We ran transition-state theory on rev-vdW-DF2//r²SCAN+rVV10 on H2 adsorbed on (0001)-oriented AlN (uppermost Al sites ¾ NH2, ¼ NH3) with N-bound MoO2Cl left by HCl elimination between MoO2Cl2 and a surface N-H group (1.00 nm² surface unit cell) (remark: not checked against measurements; the polar slab has an unscreened field; the precursor's own reaction is doubtful; the reference surface relaxed to a lower form) and found that its lg(k_des/s⁻¹), molecular desorption, T = 150 °C is 12.6, its lg(k_des/s⁻¹), molecular desorption, T = 250 °C is 12.6, its lg(k_des/s⁻¹), molecular desorption, T = 350 °C is 12.6 and its lg(k_des/s⁻¹), molecular desorption, T = 450 °C is 12.5.
We ran RPBE ΔSCF on r²SCAN+rVV10 geometries on a C atom (bonded to H and 2 C, and to Ru of the surface; one of 2 alike) of intact adsorbed CoCp2 on clean (110) surface of RuAl (at a coverage of 1.00/nm²) (remark: not checked against measurements; partly dissociated, with a bond stretched by over 18%; at best metastable, as a reacted form is lower) and found that its ΔBE(C 1s) vs. C bonded to 4 H in gas-phase CH4, after adding the work function Φ of the adsorbate-free surface is -2.30 eV.
When the aqueous conversion of [CrO2F2] (tetrahedral, singlet) to [CrO2F2(H2O)2] (octahedral, singlet) (water gained or lost referenced to the liquid) is calculated with LC-ωPBE-D3(BJ)/SMD//B3LYP-D4 with no outer waters (remark: not checked against measurements), the ΔG° at 25 °C is 25.7 kJ/mol.
When a C atom (bonded to 3 H and C; C-C 1.52 Å) of intact adsorbed SiMe3(NEt2) on Ru(0001)-(2×2) with 0.25 ML of O in hcp sites (at a coverage of 0.99/nm²) is calculated with r²SCAN on r²SCAN+rVV10 geometries, the ground-state Bader charge of C is 0.01 e.
When the gas-phase reaction WO2I2 → WO2I + I is calculated with ωB97M(2)//PBE0-D3(BJ), the bond strength as the dissociation enthalpy at T = 298 K is 318.8 kJ/mol.
We ran r²SCAN-D4//ωB97X-D3(BJ) on gaseous CoOBr (name: bromooxocobalt) (remark: not checked against measurements) and found that its ionization energy (adiabatic, cation rearranged) is 10.60 eV, its electron affinity (vertical) is 2.61 eV, its adiabatic electron affinity E_ea is 2.64 eV and its vertical photodetachment energy of the anion is 2.73 eV.
We ran HSE06 on r²SCAN geometries on one Al interstitial in hydrogenated amorphous silicon carbide, a-SiC:H, at 42% H (total charge +3, E_F halfway between the band edges, sample mean over cells with the metal at each cell's lowest-energy site) (remark: not checked against measurements; the glass is a bond-switching model) and found that its solution energy relative to a free aluminum atom is 1.93 eV.
We ran rev-vdW-DF2 on r²SCAN+rVV10 geometries on one Ne atom in organosilicate glass (SiCOH) with two methyl groups to three Si (modelled as Si27C18O45H54) (at one cell's lowest site, centred 2.87 Å from the nearest atom of the undisturbed glass, closest contact Ne to H 2.90 Å) (remark: not checked against measurements; the glass is a bond-switching model) and found that its energy of solution from the gas phase (negative if energetically favourable) is -0.12 eV.
When the removal of one surface atom as HfCl4(g) on aminated m-HfO2(001) (initially 3.8 μ-NH2 nm⁻² and 3.8 μ-OH nm⁻²) at an adsorbed HCl coverage of 7.6 nm⁻² (surface unit cell of 1.05 nm²) is calculated with RPBE//r²SCAN+rVV10 (remark: not checked against measurements; a rebuilt layer, which a real surface needn't reach; an upper bound; the starting surface has a lower form), the minimum removal energy over the sites sampled, any ligands coming from the surface is 0.43 eV.
We ran LAK on r²SCAN geometries on an O atom (bonded to 3 In and 1 Zn; 2.55 Å from the defect) at interstitial H (charge -1; as H on metal; nearest metals In at 2.0 Å, In at 2.0 Å, In at 2.5 Å, In at 3.0 Å and Zn at 3.1 Å) in amorphous In-Ga-Zn-O (In:Ga:Zn = 10:1:1) (remark: such values missed their lab check; a learned potential made the glass; usually not the lowest form at this charge) and found that its nuclear quadrupole coupling constant C_Q of ¹⁷O is -1.95 MHz.
When polar orthorhombic HfO2 (space group 29) with cation-site Sc at 6.25% and compensating O vacancies on 1.56% of the O sublattice (zero external stress, random alloy modelled by one Hf30Sc2O63 SQS) is calculated with r²SCAN+rVV10, the mean Born dynamical charge of Sc is 3.90 e, the mean Born dynamical charge of Hf is 5.17 e and the mean Born dynamical charge of O is -2.59 e.
We ran PBE0-D3(BJ) on r²SCAN+rVV10 geometries on the reaction Zr-O + H2 → Zr-H + H-O of one molecule with one Zr-O bond in ZrO2 in the amorphous state (one bond selected for low E_TS, r = 2.01 Å, CN(attacked Zr) = 7 O, CN(leaving O) = 2 Zr, θ(Zr–O–Zr) = 150°) (remark: a learned potential made the glass) and found that its computed band gap E_g at Γ of the pristine host (no molecule present) is 6.01 eV and its computed Γ-point band gap of the supercell in the pre-reaction complex is 5.99 eV.